Relaxed structures from a DFT study of one Sc atom on free-standing monolayer 1T-PtSe2 with one Pt vacancy

They can include metastable forms and reference structures, such as a clean host or a free molecule. Learned potentials proposed many of the starting structures, and made any amorphous part.

A slab (Pt15ScSe32, net moment 1 μB), relaxed in r2SCAN+rVV10:
48
Lattice="14.737 0 0 -7.3685 12.7626 0 0 0 17" pbc="T T F"
Se 1.769 0.426 6.886
Se 7.894 11.044 6.873
Se 12.764 1.099 7.129
Se 5.528 1.006 7.159
Se 9.241 1.011 7.227
Se 3.629 4.141 7.177
Se 7.366 4.218 7.173
Se 11.075 4.199 7.222
Se 1.828 7.409 7.2
Se 9.221 7.434 7.152
Se 5.544 7.486 7.19
Se -3.555 10.539 7.175
Se -0.005 4.183 7.253
Se -1.81 7.405 7.25
Se 0.021 10.57 7.253
Se 3.704 10.604 7.266
Pt -5.472 9.597 8.444
Pt 5.515 3.132 8.492
Pt 9.202 3.158 8.527
Pt 3.688 6.327 8.477
Pt 7.378 6.37 8.489
Pt 11.052 6.35 8.523
Pt -3.687 12.661 8.457
Pt 0.005 12.719 8.531
Pt 1.813 3.151 8.6
Pt 12.882 3.157 8.592
Pt 0.016 6.333 8.569
Pt -1.812 9.515 8.591
Pt 1.854 9.514 8.576
Pt 5.501 9.541 8.608
Pt 3.677 12.726 8.596
Sc 14.519 0.074 8.807
Se 3.662 2.03 9.795
Se 7.352 2.095 9.833
Se 5.534 5.276 9.796
Se 9.195 5.296 9.827
Se -3.738 8.471 9.848
Se 7.414 8.531 9.781
Se 11.021 2.106 9.901
Se -1.855 5.291 9.886
Se 1.885 5.322 9.86
Se 0.033 8.44 9.934
Se 3.62 8.368 9.895
Se -1.856 11.7 9.858
Se 1.832 11.656 9.892
Se -5.381 11.589 9.969
Se 0.01 2.336 10.122
Se 5.317 11.517 10.127

A slab (Pt15ScSe32, net moment 1 μB), relaxed in r2SCAN+rVV10:
48
Lattice="14.737 0 0 -7.3685 12.7626 0 0 0 17" pbc="T T F"
Se 1.978 1.111 7.029
Se 12.764 1.122 7.04
Se 7.38 10.488 7.011
Se 5.527 1.064 7.163
Se 9.209 1.066 7.17
Se -0.01 4.229 7.187
Se 3.657 4.241 7.177
Se 11.061 4.246 7.177
Se 7.359 4.266 7.161
Se -1.836 7.435 7.183
Se 1.836 7.44 7.181
Se 5.519 7.47 7.17
Se 9.213 7.454 7.162
Se -3.668 10.633 7.169
Se 0.004 10.631 7.184
Se 3.678 10.651 7.177
Pt 7.366 0.001 8.499
Pt 11.033 0.007 8.509
Sc 14.728 0.003 8.5
Pt 1.821 3.149 8.51
Pt 5.517 3.193 8.49
Pt 9.2 3.198 8.492
Pt 12.889 3.174 8.519
Pt -0.001 6.365 8.511
Pt 3.681 6.382 8.499
Pt 7.363 6.399 8.488
Pt 11.05 6.382 8.499
Pt -5.526 9.591 8.478
Pt -1.838 9.566 8.506
Pt 1.845 9.571 8.508
Pt 5.541 9.615 8.489
Pt -3.67 12.757 8.489
Se 3.684 2.113 9.822
Se 7.358 2.134 9.815
Se 11.031 2.131 9.829
Se -1.85 5.31 9.836
Se 1.844 5.295 9.829
Se 5.527 5.324 9.817
Se 9.198 5.329 9.816
Se -3.699 8.519 9.821
Se 0.004 8.498 9.838
Se 3.705 8.522 9.821
Se 7.373 8.535 9.812
Se -1.846 11.698 9.828
Se 1.837 11.7 9.835
Se -0.018 2.277 9.989
Se -5.404 11.644 9.955
Se 5.382 11.652 9.973

A slab (Pt15ScSe32, net moment 1 μB), relaxed in r2SCAN+rVV10:
48
Lattice="14.737 0 0 -7.3685 12.7626 0 0 0 17" pbc="T T F"
Se 9.187 1.04 6.311
Se 7.325 4.212 6.329
Se 11.01 4.219 6.303
Se -1.863 7.426 6.317
Se 1.819 7.408 6.314
Se 5.531 7.431 6.331
Se 9.121 7.471 6.35
Se -0.023 10.597 6.343
Se 3.734 10.608 6.339
Se 1.854 1.002 6.401
Se 5.467 1.019 6.372
Se 12.913 1.03 6.381
Se -0.016 4.221 6.377
Se 3.621 4.173 6.375
Se -3.78 10.596 6.431
Pt 3.658 6.345 7.648
Pt 11.011 6.36 7.621
Pt 1.847 9.54 7.647
Pt 5.494 3.149 7.683
Pt 9.182 3.155 7.651
Pt 12.859 3.201 7.696
Pt 7.329 6.335 7.674
Pt -0.024 6.365 7.665
Pt -1.867 9.535 7.681
Pt 5.492 9.499 7.728
Pt -0.009 12.727 7.658
Pt 3.679 12.727 7.672
Pt 1.801 3.164 7.755
Pt 9.161 9.491 7.811
Pt -3.687 12.724 7.775
Sc 0.063 0.258 8.186
Se 7.353 2.09 8.986
Se 11.014 2.102 8.983
Se -1.903 5.338 8.972
Se 1.821 5.322 9.004
Se 5.49 5.279 8.993
Se 9.19 5.286 8.974
Se -3.622 8.394 9.029
Se 3.633 8.448 8.972
Se 7.308 8.447 9.039
Se -0.001 8.485 8.99
Se -1.804 11.658 9.028
Se 1.835 11.667 8.97
Se 3.668 2.099 9.072
Se 5.348 11.536 9.105
Se -0.095 2.532 9.321
Se -5.019 11.307 9.403
Se -6.608 12.346 10.697

A slab (Pt15ScSe32, net moment 1 μB), relaxed in r2SCAN+rVV10:
48
Lattice="14.737 0 0 -7.3685 12.7626 0 0 0 17" pbc="T T F"
Se 5.558 7.359 6.228
Se 9.175 7.359 6.228
Se 3.665 4.141 6.335
Se 7.366 4.128 6.292
Se 11.067 4.141 6.334
Se -1.836 7.377 6.281
Se 1.832 7.377 6.281
Se -3.739 10.585 6.32
Se -0.002 10.567 6.325
Se 3.735 10.586 6.32
Se 1.83 1.027 6.405
Se 5.489 0.97 6.352
Se 9.243 0.97 6.352
Se 12.903 1.027 6.405
Se -0.002 4.18 6.401
Pt 3.701 6.322 7.585
Pt 7.366 6.281 7.585
Pt 11.032 6.322 7.585
Pt 5.523 9.442 7.627
Pt 9.209 9.442 7.627
Pt -1.865 9.504 7.626
Pt 1.861 9.504 7.625
Pt 5.524 3.101 7.655
Pt 9.209 3.101 7.655
Pt -0.002 6.342 7.654
Pt -3.707 12.676 7.71
Pt -0.002 12.679 7.659
Pt 3.703 12.676 7.71
Pt 1.857 3.157 7.764
Pt 12.876 3.157 7.764
Sc -0.002 0.29 8.231
Se 5.529 5.256 8.935
Se 9.204 5.256 8.935
Se -3.675 8.407 8.922
Se 3.671 8.407 8.922
Se 7.366 8.402 8.896
Se 7.366 2.046 8.975
Se 3.698 2.05 9.042
Se 11.035 2.051 9.042
Se -1.894 5.353 8.991
Se 1.89 5.354 8.992
Se -0.002 8.463 8.96
Se -1.849 11.607 8.984
Se 1.844 11.607 8.984
Se -5.416 11.422 9.081
Se 5.412 11.421 9.081
Se -0.002 2.835 9.457
Se -0.003 0.936 10.772

A slab (Pt15ScSe32, net moment 1 μB), relaxed in r2SCAN+rVV10:
48
Lattice="14.737 0 0 -7.3685 12.7626 0 0 0 17" pbc="T T F"
Se 5.502 1.013 7.119
Se 9.231 1.013 7.118
Se 1.904 1.068 7.061
Se 12.829 1.068 7.061
Se -0.002 4.224 7.11
Se 3.693 4.186 7.079
Se 7.366 4.211 7.125
Se 11.039 4.186 7.08
Se -1.836 7.398 7.106
Se 1.832 7.398 7.105
Se 5.557 7.446 7.131
Se 9.175 7.446 7.131
Sc 7.366 10.203 7.098
Se -3.745 10.581 7.124
Se -0.002 10.619 7.065
Se 3.741 10.581 7.124
Se 7.366 12.61 8.344
Pt 5.521 3.142 8.443
Pt 9.211 3.142 8.443
Pt 1.833 3.163 8.445
Pt 12.899 3.163 8.445
Pt -0.002 6.343 8.45
Pt 3.661 6.325 8.427
Pt 11.071 6.325 8.427
Pt -1.836 9.521 8.42
Pt 1.832 9.521 8.419
Pt -3.7 12.717 8.448
Pt -0.002 12.717 8.435
Pt 3.696 12.717 8.448
Pt 7.366 6.332 8.465
Pt 5.495 9.501 8.538
Pt 9.237 9.501 8.538
Se -1.862 5.281 9.747
Se 1.858 5.281 9.747
Se -0.002 8.489 9.74
Se -1.862 11.646 9.747
Se 1.858 11.646 9.746
Se 3.676 2.084 9.772
Se 7.366 2.079 9.773
Se 11.057 2.084 9.771
Se 5.512 5.272 9.764
Se 9.22 5.272 9.764
Se 7.366 8.463 9.824
Se -0.002 2.423 9.939
Se -3.42 8.317 9.93
Se 3.416 8.317 9.93
Se -5.448 11.586 9.854
Se 5.444 11.586 9.853

A slab (Pt15ScSe32, net moment 1 μB), relaxed in r2SCAN+rVV10:
48
Lattice="14.737 0 0 -7.3685 12.7626 0 0 0 17" pbc="T T F"
Se 5.69 6.921 6.906
Se 3.351 10.966 6.868
Se 1.829 7.397 7.104
Pt 4.833 9.129 7.082
Se 1.899 1.086 7.229
Se 12.839 1.154 7.239
Se 3.663 4.09 7.197
Se -0.1 10.633 7.196
Se 5.467 0.998 7.258
Se 9.205 1.083 7.264
Se 0.007 4.228 7.276
Se 7.407 4.168 7.278
Se 11.062 4.217 7.314
Se -1.843 7.412 7.271
Se 9.252 7.412 7.326
Se -3.761 10.559 7.311
Pt 3.728 6.291 8.397
Pt 1.834 9.597 8.382
Se 7.343 12.682 8.513
Pt 11.033 0.029 8.559
Pt 5.52 3.119 8.573
Pt 1.837 3.166 8.622
Pt 7.42 6.277 8.601
Pt 0.037 6.373 8.552
Pt -1.844 9.531 8.604
Sc 6.56 10.075 8.573
Pt -3.721 12.705 8.608
Pt -0.025 12.731 8.563
Pt -1.816 3.198 8.653
Pt 9.228 3.154 8.651
Pt -3.641 6.343 8.651
Pt -5.461 9.461 8.703
Se 3.88 8.58 9.43
Se 5.499 5.268 9.84
Se 0.102 8.503 9.847
Se 1.856 11.645 9.815
Se 3.683 2.081 9.931
Se 7.359 2.076 9.93
Se 1.909 5.355 9.854
Se -1.866 11.665 9.91
Se 11.082 2.097 9.981
Se -1.768 5.32 9.958
Se 9.247 5.279 9.987
Se -5.468 11.551 10.019
Se 0.014 2.37 10.1
Se 7.575 8.28 10.132
Se -3.472 8.373 10.085
Se 5.359 11.76 10.123

A slab (Pt15ScSe32, net moment 1 μB), relaxed in r2SCAN+rVV10:
48
Lattice="14.737 0 0 -7.3685 12.7626 0 0 0 17" pbc="T T F"
Se 12.945 0.442 6.897
Se 6.828 11.056 6.872
Se 1.965 1.086 7.128
Se 5.511 7.425 7.149
Se 5.487 0.997 7.227
Se 9.197 0.993 7.161
Se 11.101 4.121 7.174
Se 0.001 4.166 7.249
Se 3.656 4.187 7.22
Se 7.364 4.204 7.173
Se -1.833 7.393 7.199
Se 1.803 7.392 7.247
Se 9.192 7.47 7.191
Se 3.545 10.534 7.174
Se -3.709 10.588 7.266
Se -0.029 10.557 7.252
Pt 5.465 9.592 8.439
Pt 5.528 3.145 8.526
Pt 9.214 3.119 8.494
Pt 3.68 6.339 8.519
Pt 11.045 6.309 8.478
Pt 7.353 6.359 8.486
Pt -0.014 12.705 8.533
Pt 3.674 12.652 8.462
Pt 1.85 3.143 8.591
Pt 12.92 3.128 8.596
Pt -0.021 6.316 8.567
Pt -1.86 9.498 8.576
Pt 1.805 9.502 8.588
Pt 9.231 9.523 8.605
Pt -3.685 12.711 8.595
Sc 0.218 0.059 8.811
Se 11.066 2.02 9.8
Se 7.376 2.083 9.834
Se -1.888 5.289 9.85
Se 5.535 5.285 9.824
Se 9.195 5.264 9.795
Se 3.734 8.46 9.843
Se 7.315 8.521 9.775
Se 3.709 2.093 9.9
Se 1.851 5.279 9.884
Se -3.618 8.345 9.9
Se -0.038 8.422 9.932
Se -1.842 11.64 9.892
Se 1.846 11.684 9.861
Se 5.373 11.581 9.969
Se -0.014 2.324 10.123
Se -5.322 11.499 10.128

A slab (Pt15Se32), relaxed in r2SCAN+rVV10:
47
Lattice="14.737 0 0 -7.3685 12.7626 0 0 0 17" pbc="T T F"
Se 1.924 1.16 7.07
Se 12.694 1.162 7.069
Se 7.309 10.487 7.068
Se 5.451 1.081 7.173
Se 9.167 1.081 7.172
Se -0.059 4.248 7.164
Se 3.618 4.255 7.173
Se 7.309 4.27 7.191
Se 10.999 4.256 7.172
Se -1.906 7.458 7.171
Se 1.787 7.458 7.171
Se 5.476 7.473 7.172
Se 9.141 7.473 7.173
Se -3.762 10.662 7.164
Se -0.059 10.656 7.171
Se 3.644 10.662 7.163
Pt 3.573 0.015 8.5
Pt 7.31 0.016 8.499
Pt 11.047 0.016 8.499
Pt 1.756 3.16 8.5
Pt 5.457 3.2 8.509
Pt 9.161 3.201 8.508
Pt 12.861 3.162 8.5
Pt -0.059 6.386 8.49
Pt 3.625 6.397 8.499
Pt 7.309 6.408 8.508
Pt 10.993 6.397 8.499
Pt -1.91 9.593 8.49
Pt 1.793 9.593 8.49
Pt 5.494 9.633 8.499
Pt 9.125 9.633 8.5
Se 3.606 2.132 9.836
Se 7.309 2.138 9.828
Se 11.012 2.132 9.835
Se -1.892 5.322 9.826
Se 1.773 5.321 9.826
Se 5.463 5.335 9.828
Se 9.155 5.336 9.827
Se -3.749 8.539 9.826
Se -0.059 8.524 9.807
Se 3.632 8.539 9.826
Se 7.309 8.546 9.835
Se -1.916 11.712 9.826
Se 1.799 11.713 9.825
Se -0.06 2.308 9.93
Se -5.442 11.632 9.932
Se 5.328 11.634 9.928
